Crystal & Case & Theory & Remark & Result \\
\hline
amorphous SiO₂ (low density) & one H2O molecule, at rest in the lowest-energy site of one cell, centered 2.69 Å from the nearest atom of the pristine glass, shortest contact H–O 2.11 Å & r2SCAN+rVV10 & the glass is a bond-switching model & sum of the net Bader charges of the molecule's atoms 0.00 e; bond length (maximum over the molecule's bonds) 0.968 Å; max. atomic displ. (host atoms) 0.19 Å; deformation energy of the glass 0.09 eV \\
organosilicate glass (SiCOH) with CH3/Si = 1 (Si₂₂C₂₂O₃₃H₆₆ model) & one HF molecule, in one cell's bottleneck (nearest atom of the empty glass 1.89 Å from its center), at the TS, where the tightest contact is H···H at 2.02 Å & r2SCAN+rVV10 & the glass is a bond-switching model; a lower path may be missing; the top is approximate, as no saddle converged & sum of the net Bader charges of the molecule's atoms -0.02 e; intramolecular bond length 0.935 Å; max. atomic displ. (host atoms) 0.61 Å; deformation energy of the glass 0.09 eV \\
OSG network (SiCOH) of composition Si₂₇C₁₈O₄₅H₅₄ with 1.5 silicon atoms per CH3 group & one H2O molecule, at rest in the lowest-energy site of one cell, centered 1.96 Å from the nearest atom of the pristine glass, shortest contact H–O 2.15 Å & r2SCAN+rVV10 & the glass is a bond-switching model & sum of the net Bader charges of the molecule's atoms -0.01 e; bond length (maximum over the molecule's bonds) 0.971 Å; max. atomic displ. (host atoms) 0.43 Å; deformation energy of the glass 0.06 eV \\